Calculated properties

## gallium nitride, F_N-V_Ga pair, charge +2, spin 3/2, about Cs symmetry, nucleus: Ga with 4 N at 1.93 to 1.94 Å, 1.93 Å from the atom with the most spin, mean of 2 alike, the lower in isotropic coupling's size of 2 such
PBEsol on HSE06 geometries results
remark: a state with opposed spins is lower; the ground state is unsure
nuclear quadrupole coupling constant (NQCC) of gallium-69: 10.3 MHz
local spin population from Voronoi analysis: -0.001 electrons

## monoclinic gallium oxide, Ti_Ga-V_Ga pair, charge 0, spin 1, on the Ga site with 4 O at a mean 1.84 Å and the Ga site with 4 O at a mean 1.84 Å, about C2h symmetry, nucleus: Ga with 4 O at 1.83 to 1.86 Å, 4.28 Å from the atom with the most spin, mean of 2 alike
DD-PBE0 on HSE06 geometries results
nuclear quadrupole coupling constant (NQCC) of gallium-69: 15.4 MHz
local spin population from Voronoi analysis: 0.000 electrons